Computed values

Crystal  System  Method  Remark  Result
initially bare InP(110), after adsorbing 10.9 H per nm²  reaction 1/2 H2(g) → H(surface), 1.47 nm² cell  RPBE//r²SCAN+rVV10  r2SCAN+rVV10 missed its lab check on metals; a rebuilt layer, which a real surface needn't reach  average reaction energy from zero to this coverage 0.02 eV; coverage-averaged reaction energy, 8.2 nm⁻² → this coverage 0.35 eV
Zr-site co-substituted BaZrO3 perovskite (1 Zn + 2 Nb, 8-f.u. cell)  lowest arrangement found, stress-free, space group P4/m, pseudocubic axes a ≤ b ≤ c  DFT (PBEsol)  the same calculation in PBEsol on the r2SCAN+rVV10 structure missed its lab check  electronic dielectric constant along a 5.12; relative permittivity at optical frequencies for E ∥ b 5.08; electronic (ion-clamped) permittivity along c 5.08
free-standing rock-salt (Fm-3m) GaN(110) slab with 10 cation layers  2×2 cell, with 3 H2O taken up on each face per 50 Å² cell  one-shot HSE06 on r²SCAN+rVV10 orbitals and geometries  not checked against measurements; the film's outer layers changed phase; sensitive to the arrangement of H; the k-mesh can miss a band edge  electron affinity (EA) based on the bulk conduction band edge, averaged over the top and bottom surfaces 2.49 eV
clean W(110)  N atom (bonded to 2 C and Ta, and to W of the surface; one of 3 alike) of intact adsorbed Ta(NMe2)5, coverage 0.88 per nm²  RPBE ΔSCF on r²SCAN+rVV10 geometries  its lab check passed, but had no case like this; partly dissociated, with a bond stretched by over 18%; at best metastable, as a reacted form is lower  N 1s BE (vs. EF, one-point calibration to experiment) 398.55 eV